| Crystal | Symmetry | System | Functional | Result |
|---|---|---|---|---|
| MnCo3Ni3 | P63/m | - | HSE06 hybrid DFT | net magnetic moment 1.66 μB per atom |
| iron digermanide | I4/mcm | (100) face, t_film = 11.6 Å | HSE06 hybrid DFT | density of states within about 0.2 eV of the Fermi level 0.290 states/eV per atom; spin polarisation near the Fermi level -10.20 %; largest spin moment on one atom 2.699 μB |
| Pt2Ni3Al5 | P4/mmm | (101) face, t_film = 11.6 Å | r2SCAN+rVV10 | density of states within about 0.2 eV of the Fermi level 0.412 states/eV per atom |
| CsCl-type neptunium monotelluride | - | Br incorporated on the Te sublattice (Br_{Te}), 1 in every 16 substituted | LDA (VWN) | density of states within about 0.4 eV of the Fermi level 3.127 states/eV per atom; spin polarisation near the Fermi level 84.70 %; net spin moment of the cell 75.04 μB; largest spin moment on one atom 4.036 μB |